| formula | space group | case | functional | remark | formation energy per atom [eV atom⁻¹] | experiment |
|---|---|---|---|---|---|---|
| GeSn2 | P-3m1 | - | r²SCAN | doubtful: it includes the strain energy of another functional's geometry | 0.1 | - |
| LaY4P5 | R-3m | - | SevenNet-0 (machine-learned potential) | - | -1.6 | - |
| trigonal HfSnS2Se2 | P3m1, No. 156 | - | GGA-PBEsol | doubtful: it includes the strain energy of another functional's geometry | -0.9 | - |
| monoclinic Ag4PdCuSn2 | Pm, No. 6 | - | PET-OMat-S (machine-learned potential) | - | -0.1 | - |
| WC-type ZrTe | - | - | GGA-PBEsol | - | -1.0 | - |
| tetragonal CdSnO2 | P4/nmm, No. 129 | - | GGA-PBEsol | - | -1.0 | - |
| RbKHo2S4 | C2/m | - | PET-OMat-S (machine-learned potential) | - | -1.9 | - |
| SbNbO4 | P21/c | - | SevenNet-0 (machine-learned potential) | - | -2.1 | - |
| trigonal ordered MoS0.5Se1.5 | P3m1, No. 156 | - | LDA | - | -0.8 | - |
| monoclinic ordered Sn0.5Ge0.5F4 | C2/m, No. 12 | - | LDA | - | -2.5 | - |
| RhPtO4 | Cmmm | - | GGA-PBEsol | doubtful | -0.8 | - |
| orthorhombic PtFeCoNi | Pmm2, No. 25 | - | GGA-PBEsol | - | -0.1 | - |
| trigonal HfTi2S5Se | P3m1, No. 156 | - | r²SCAN+rVV10 | doubtful: it includes the strain energy of another functional's geometry | -1.6 | - |
| SrTaRu2Si2 | P4mm | - | r²SCAN | doubtful: it includes the strain energy of another functional's geometry | -0.3 | - |
| TiSn3O6 | P4/mmm | - | r²SCAN | doubtful: it includes the strain energy of another functional's geometry | -1.9 | - |
| Re2S3Se | P3m1 | - | GGA-PBE | doubtful: it includes the strain energy of another functional's geometry | -0.2 | - |
| monoclinic ordered Ga0.5Al0.5N | Cm, No. 8 | - | MACE-MPA-0+D3(BJ) (machine-learned potential) | - | -1.1 | - |
| HfSe2 | - | 2D sheet | GGA-PBEsol | - | -1.3 | - |
| rhombohedral GaAlO3 | R-3c, No. 167 | - | PW91 | doubtful: it includes the strain energy of another functional's geometry | -2.3 | - |
| orthorhombic Al2Ti | Immm, No. 71 | - | MACE-MPA-0 (machine-learned potential) | doubtful: it relaxed to a cell whose proportions differ from the given one's by over 8% | -0.2 | - |
| hexagonal KS | P-62m, No. 189 | - | AM05 | - | -1.0 | formation enthalpy -432.2 kJ/mol for K2S2 (298 K) |
| monoclinic TaNb2VC2 | Cm, No. 8 | - | r²SCAN | doubtful: it includes the strain energy of another functional's geometry | -0.6 | - |
| hexagonal TiSiC2 | P63mc, No. 186 | - | GGA-PBE | - | -0.1 | - |
| trigonal InAl2P3 | P3m1, No. 156 | - | PET-MAD-S 1.6 (machine-learned potential) | - | -0.6 | - |